Simulation summary

formula & case & functional & remark & result \\
\hline
a-InGaZnO$_4$ (cooling rate 3 K/ps) & O atom (bonded to 2 In and 1 Ga at 1.82 to 2.18 Å), pristine, quenched model 7 & LAK on r²SCAN geometries & such values missed their lab check; a learned potential made the glass & quadrupole coupling C_Q of ¹⁷O 3.95 MHz \\
amorphous In-Ga-Zn-O (In:Ga:Zn = 1:3:2) & O atom (bonded to 2 Ga and 1 Zn at 1.82 to 2.00 Å) (the lower in coupling of 2 such), pristine, quenched model 7 & HSE06 on r²SCAN geometries & such values missed their lab check; a learned potential made the glass & quadrupole coupling C_Q of ¹⁷O 5.62 MHz \\
amorphous In-Ga-Zn-O (In:Ga:Zn = 5:1:6) & O atom (bonded to 2 In and 1 Ga at 1.85 to 2.25 Å), pristine, quenched model 1 & r2SCAN meta-GGA & such values missed their lab check; a learned potential made the glass & quadrupole coupling C_Q of ¹⁷O 4.66 MHz; field-gradient asymmetry η 0.62 \\
amorphous In-Ga-Zn oxide (In:Ga:Zn = 4:2:3) & O atom (bonded to 1 In and 3 Zn at 1.95 to 2.19 Å), defect-free, quenched sample 6 & r2SCAN meta-GGA & such values missed their lab check; a learned potential made the glass & quadrupole coupling C_Q of ¹⁷O -1.16 MHz; field-gradient asymmetry η 0.77 \\
amorphous In-Ga-Zn oxide (In:Ga:Zn = 1:3:6) & O atom (bonded to 1 In, 1 Ga and 2 Zn; 3.90 Å from the defect) at an O vacancy (charge 0; the missing O was bonded to 1 In, 2 Ga and 1 Zn; nearest metals Ga at 1.6 Å, Ga at 1.7 Å, Zn at 1.8 Å, In at 2.8 Å and Ga at 3.2 Å) & HSE06 on r²SCAN geometries & such values missed their lab check; a learned potential made the glass & quadrupole coupling C_Q of ¹⁷O 3.87 MHz \\
amorphous In-Ga-Zn oxide (In:Ga:Zn = 1:1:2) & O atom (bonded to 1 In, 1 Ga and 2 Zn at 1.87 to 2.17 Å), defect-free, quenched sample 2 & r2SCAN meta-GGA & such values missed their lab check; a learned potential made the glass; the sign means little, as η is near 1 & quadrupole coupling C_Q of ¹⁷O 2.02 MHz; field-gradient asymmetry η 0.97 \\
amorphous In-Ga-Zn oxide (In:Ga:Zn = 3:1:2) & O atom (bonded to 3 In and 1 Zn; 2.55 Å from the defect) at interstitial H (charge -1; as a hydroxyl; nearest metals Zn at 2.4 Å, Zn at 2.4 Å, Zn at 2.5 Å, In at 2.8 Å and In at 2.9 Å) & LAK on r²SCAN geometries & such values missed their lab check; a learned potential made the glass; metals trap two of the electrons, and in HSE06 such forms are almost never as stable as charge +1; the sign means little, as η is near 1 & quadrupole coupling C_Q of ¹⁷O -1.23 MHz \\
amorphous In-Ga oxide (In:Ga = 1:1) & O atom (bonded to 2 In and 1 Ga; 3.17 Å from the defect) at interstitial H (charge -1; as H on metal; nearest metals In at 1.7 Å, In at 2.0 Å, Ga at 3.2 Å, Ga at 3.5 Å and In at 3.5 Å) & r2SCAN meta-GGA & such values missed their lab check; a learned potential made the glass; usually not the lowest form at this charge; includes a lasting rearrangement of the glass & quadrupole coupling C_Q of ¹⁷O 5.17 MHz; field-gradient asymmetry η 0.11 \\
amorphous In-Ga-Zn oxide (In:Ga:Zn = 2:1:1) & O atom (bonded to 1 In, 2 Ga and 1 Zn at 1.86 to 2.36 Å), defect-free, quenched sample 4 & r²SCAN with semicore states & such values missed their lab check; a learned potential made the glass & quadrupole coupling C_Q of ¹⁷O -2.95 MHz \\
amorphous In-Ga-Zn-O (In:Ga:Zn = 2:2:1) & O atom (bonded to 2 In and 1 Ga at 1.86 to 2.13 Å), pristine, quenched model 5 & r²SCAN with semicore states & such values missed their lab check; a learned potential made the glass & quadrupole coupling C_Q of ¹⁷O 4.05 MHz \\
amorphous oxide of Ga and Zn in the atomic ratio 1:5 & O atom (bonded to 1 Ga and 2 Zn at 1.83 to 1.94 Å), pristine, quenched model 1 & r2SCAN meta-GGA & such values missed their lab check; a learned potential made the glass & quadrupole coupling C_Q of ¹⁷O 5.26 MHz; field-gradient asymmetry η 0.80 \\